First-principles data

With PBEsol, we obtain for tetragonal HgBeGeS4 (space group I-4) a low-frequency dielectric constant of 12.1.